rocksalt SnTe(001) surface, t$_{film}$ = 15.7 Å by revPBE (remark: doubtful: it includes the strain energy of another functional's geometry) → surface energy 0.11 J/m2
orthorhombic Ag$_2$Se(100) surface (space group P2$_1$2$_1$2$_1$, No. 19), t$_{film}$ = 4.5 Å by DFT-LDA (remark: doubtful: it includes the strain energy of another functional's geometry) → surface energy 0.57 J/m2
rhombohedral AsHg$_2$I(11$\bar{2}$0) surface (space group R3m, No. 160), t$_{film}$ = 4.5 Å by GGA-PBEsol → surface energy 0.08 J/m2
trigonal MgSSeZn(11$\bar{2}$0) surface (space group P3m1, No. 156), t$_{film}$ = 6.0 Å by PET-MAD-S 1.6 (machine-learned potential) → surface energy 0.46 J/m2
orthorhombic As$_2$Ti(010) surface (space group Pnnm, No. 58), t$_{film}$ = 9.8 Å by DFT-LDA (remark: doubtful: it includes the strain energy of another functional's geometry) → surface energy 1.30 J/m2
wurtzite AlN(10$\bar{1}$0) surface (space group P6$_3$mc, No. 186), t$_{film}$ = 16.3 Å by DFT-LDA (remark: doubtful: it includes the strain energy of another functional's geometry) → surface energy 2.36 J/m2
orthorhombic AlCuTi$_2$(110) surface (space group Pmmm, No. 47), t$_{film}$ = 7.0 Å by GGA-PBEsol (remark: doubtful: it includes the strain energy of another functional's geometry) → surface energy 2.08 J/m2
Pt3Hg (space group Pm-3m), (111) surface, 6.9 Å film by PET-MAD-S 1.6 (machine-learned potential) → surface energy 1.21 J/m2
antifluorite Mg$_2$Sn(111) surface, t$_{film}$ = 15.7 Å by revPBE (remark: doubtful: it includes the strain energy of another functional's geometry) → surface energy 0.42 J/m2
CuO (space group P42/mmc), (101) surface, 7.6 Å film by GGA-PBEsol → surface energy 0.74 J/m2
orthorhombic O$_5$TaV(100) surface (space group Pmn2$_1$, No. 31), t$_{film}$ = 3.8 Å by GGA-PBE → surface energy 0.45 J/m2
zinc-blende ZnSe (space group F-43m), (110) surface, 6.1 Å film by DFT-LDA (remark: doubtful: it includes the strain energy of another functional's geometry) → surface energy 0.54 J/m2; vs experimental value: surface energy 0.6 J/m² ((110) face, fracture energy, fracture experiments)
tetragonal Au$_2$Mn(001) surface (space group I4/mmm, No. 139), t$_{film}$ = 4.3 Å by DFT-LDA → surface energy 2.01 J/m2
orthorhombic GeO$_4$Ru(010) surface (space group Cmmm, No. 65), t$_{film}$ = 6.3 Å by GGA-PBE (remark: doubtful: it includes the strain energy of another functional's geometry) → surface energy 1.00 J/m2
AlNTi$_2$ MAX phase(11$\bar{2}$0) surface, t$_{film}$ = 6.0 Å by DFT-LDA (remark: doubtful: it includes the strain energy of another functional's geometry) → surface energy 2.57 J/m2
Mg2Ni (space group I4/mcm), (101) surface, 4.0 Å film by DFT-LDA → surface energy 1.18 J/m2